lithium vanadium oxide LiVO₃ in C2/c, (001) surface plane by r²SCAN (remark: perhaps lowered by a distortion) → surface energy 0.60 J/m²
Hg-Zn-Tl compound HgZn₁₀Tl in I4₁/amd, (310) surface plane by r²SCAN → surface energy 0.63 J/m²
ThRu3C in Pm-3m, (100) surface by r2SCAN+rVV10 → surface energy 2.50 J/m²
MgAg₂GeTe₄ (011̄5) in R3̄m by r2SCAN+rVV10 → surface energy 0.49 J/m²
mercury zinc beryllium telluride HgZn₂Be₇Te₁₀ in C2, (101) surface plane by r2SCAN+rVV10 → surface energy 0.48 J/m²
Ta-Nb-Al compound TaNb₆Al in Pmm2, (112) surface plane by r²SCAN → surface energy 2.41 J/m²
zinc titanium oxide ZnTi₃O₇ in R3, (145̄0) surface plane by r²SCAN → surface energy 1.16 J/m²
zinc cobalt selenide ZnCo₂Se₄ in C2/m, (103) surface plane, no spin by r2SCAN+rVV10 → surface energy 0.59 J/m²
Re-Os compound Re₂Os in P6₃/mmc, (0001) surface plane by r2SCAN+rVV10 → surface energy 3.13 J/m²
manganese aluminum silicide Mn₄AlSi₃ in R3, (011̄2) surface plane by r²SCAN → surface energy 1.81 J/m²
Ca-Sm-Rh compound Ca₅Sm₂Rh in P2₁/m, (102̄) surface plane by GGA-PBEsol → surface energy 0.56 J/m²
Sn₆As₇P (112) in C2 by r2SCAN+rVV10 (remark: may be polar) → surface energy 0.76 J/m²